formula, symmetry, method, static permittivity
dicalcium stannate, Pbam, r2SCAN, 11.7